DFT results

Compound  Symmetry  Case  Theory  Calculated bandgap [eV]  measured
2H-stannic sulfide  P-3m1  -  hybrid DFT (HSE06)  1.89  band gap = 2.3 eV (hexagonal)
LaBiAl2O6  I-42m  +1.5% biaxial strain parallel to (001)  TPSS  2.56  -
ordered Sn0.0625Ge0.0625Si0.875  P-42m  uniaxially strained by -1.5% along [100]  PBE0@PBE  1.33  -
Nb2C  P-3m1  +0.8% biaxial strain in the (0001) plane  DFT (PBE)  0.00  unstrained NbC0.5 (alloy, orthorhombic): band gap = 0 eV (a metal, no gap)